Compound & Symmetry & Case & observed & Theory & Remark & Result \\
\hline
rhombohedral Ag3K3Sb2 & R-3m & Sb-site Ge (Ge_Sb), sublattice concentration 1/8 & - & HSE06 & - & calculated largest eigenvalue gap in the neighborhood of the Fermi level 1.002 eV; calculated HOMO-LUMO energy gap ΔE_HL 0.000 eV; net μ_spin per cell 1 μB; largest local spin magnetic moment μ_spin 0.279 μB \\
IrBiTe & P213 & (001) surface, 9.8 Å film & - & HSE12 & - & calculated energy band gap 0.57 eV \\
triclinic PbSn5O8 & P-1 & - & - & r2SCAN+rVV10 & - & average distance from Pb to its 3 nearest neighbors 2.174 Å \\
MnTi2Te6 & - & neutral Ti vacancy (V_Ti) in a sheet, 27-atom supercell & - & HISS & doubtful: this k-mesh is coarse for a metal & vacuum work function 4.95 eV \\
hexagonal AuCr4GeC2(11-20) surface & P-6m2 & slab thickness = 7.2 Å & - & MACE-MPA-0 (machine-learned potential) & - & surface energy per unit area 1.91 J/m^2 \\
orthorhombic KRb2OCl & Cmcm & neutral Li interstitial defect (Li_i), 30-atom host supercell, chemical potentials taken from the elemental phases & - & GGA-PBEsol & - & defect formation energy 0.22 eV \\
orthorhombic Tl2S2Te(110) surface & Cmc2_1 & slab thickness = 11.9 Å & - & r²SCAN & - & E_vac − E_VBM 4.58 eV \\
orthorhombic Al5Cu2Ni3 & Cmmm & - & - & PET-OMat-S (machine-learned potential) & without LO-TO splitting & highest optical phonon frequency at Γ 335 cm-1 \\
monoclinic Al10Ga2AsP7Sb4 & Cm & - & - & PET-MAD-S 1.6 (machine-learned potential) & - & bulk modulus K 67 GPa \\
rhombohedral gold & R-3m & neutral vacancy (V_Au), 27-atom supercell & - & HSE06+D3(BJ) & doubtful & mean density of states in a window of roughly ±0.4 eV centred on E_F 0.208 states/eV per atom \\
cubic InBaO3 & Pm-3m & In-site Hg (Hg_In), sublattice concentration 1/7 & - & r²SCAN & - & mean density of states in a window of roughly ±0.4 eV centred on E_F 0.740 states/eV per atom \\
monoclinic CaSrPb2Te4 & P2/m & - & - & r²SCAN & - & Debye temperature derived from elastic moduli 196.4 K \\
hexagonal PtGdP(11-20) surface & P-6m2 & slab thickness = 4.1 Å & - & GGA-PBEsol & - & mean nearest-neighbor separation 2.518 Å; film thickness t from the outermost nuclear positions 2.200 Å; shortest interatomic distance 2.365 Å \\
monoclinic PtHf2Se3Te3 & Cm & - & - & rVV10 & - & enthalpy of formation -0.76 eV per atom \\
monoclinic Ge2N2O & Cm & Ge-site Rh (Rh_Ge), sublattice concentration 1/12 & - & r²SCAN & - & net μ_spin per cell 1 μB; largest local spin magnetic moment μ_spin 0.484 μB \\
Ge3Si2 & Imm2 & - & Si0.4Ge0.6 (alloy, amorphous): optical gap 1.53 eV (film, hydrogenated (about 10 at.% H), E04 gap (absorption 10^4 cm-1), photothermal deflection spectroscopy) & r²SCAN & - & calculated energy band gap 0.58 eV \\
GaAl5 & P-3m1 & Ge substituting for Ga, 1 in 4 & - & r²SCAN & - & mean density of states in a window of roughly ±0.4 eV centred on E_F 0.382 states/eV per atom \\
cubic GaTi4S8(001) surface & F-43m & slab thickness = 14.8 Å & - & LDA & - & calculated energy band gap 0.00 eV \\
hexagonal terbium sesquioxide(0001) surface & - & slab thickness = 17.3 Å & - & r²SCAN & doubtful: the cell isn't fully relaxed & surface energy per unit area 2.13 J/m^2 \\
monoclinic MgSbSe2Br(010) surface & C2/m & slab thickness = 7.9 Å & - & HISS+SOC & - & calculated energy band gap 2.67 eV \\
YRhAu2 & P4/mmm & neutral B interstitial, 32-atom cell & - & HISS & doubtful & mean density of states in a window of roughly ±0.4 eV centred on E_F 0.248 states/eV per atom \\
monoclinic Bi2Rh(010) surface & - & slab thickness = 13.6 Å & - & WC & - & vacuum work function 4.24 eV \\
trigonal Zn2MgO3 & P3m1 & Zn-site Ga (Ga_Zn) (site 4 of 4), sublattice concentration 1/16 & - & HSE06 & doubtful: it includes the strain energy of another functional's geometry & ΔE_sub 0.30 eV \\
tetragonal Fe2BaC2 & I4/mmm & - & - & HSE06 & - & mean density of states in a window of roughly ±0.4 eV centred on E_F 0.248 states/eV per atom \\
alpha-Bi8K2Se13 & - & Se-site Sb (Sb_Se) (site 4 of 7), sublattice concentration 1/26 & undoped Bi8K2Se13 (β, P21/m): optical gap 0.54 eV (approximate value, optical) & LDA & - & calculated largest eigenvalue gap in the neighborhood of the Fermi level 0.320 eV; calculated HOMO-LUMO energy gap ΔE_HL 0.000 eV \\
orthorhombic OsOCl2 & Immm & 2D sheet, 2L & - & r2SCAN+D3(BJ) & - & mean density of states in a window of roughly ±0.2 eV centred on E_F 0.216 states/eV per atom \\
hexagonal Sn3Ir2Ti3 & P-62m & - & - & r²SCAN & - & unit-cell parameter a 7.421 Å; c lattice constant 2.988 Å \\
rhombohedral In4Au3AgO8 & R-3m & - & - & GGA-PBEsol & - & mean atomic volume 14.6 Å³/atom \\
rhombohedral gallium(II) sulfide & R-3m & Ga-site Ti (Ti_Ga), 12.5% Ti doping & - & PBEsol+DMFT & - & maximum dynamically screened moment of a d shell in the paramagnetic state 0.892 μB; instantaneous d-shell moment (maximum over sites) 1.562 μB \\
tetragonal SnLaMg2Ge(100) surface & I4mm & slab thickness = 13.2 Å & - & r²SCAN & - & surface energy per unit area 1.07 J/m^2 \\
orthorhombic lithia(001) surface & Pnma & slab thickness = 8.7 Å & - & HSE06 & - & E_vac − E_VBM 4.68 eV \\
tetragonal TlMgCsF4 & I4mm & neutral F vacancy (V_F) (2-fold site), 35-atom supercell & - & HSE06 & - & calculated largest eigenvalue gap in the neighborhood of the Fermi level 4.067 eV; calculated HOMO-LUMO energy gap ΔE_HL 0.603 eV; net μ_spin per cell 1 μB; largest local spin magnetic moment μ_spin 0.049 μB \\